Computed values

crystal; system; theory; remark; core-level C 1s binding energy (from the vacuum level of the adsorbate-free surface, calibrated to one measured line) [eV]
α-cristobalite SiO2(101) with 4.9 single silanols per nm²; "C atom (in C8H19HfN2; bonded to 3 H and C; one of 4 alike) of the adsorbed product of the step O-Hf(NEt2)3* → O-Hf(NEt2)(NEtCHMe)* + HNEt2 (earlier: Hf(NEt2)4 binds at O-H and loses NEt2 as HNEt2), coverage 0.61 per nm²"; PBEsol ΔSCF on r2SCAN+rVV10 geometries; "its lab check passed, but had no case like this; the product may have lower forms"; 289.87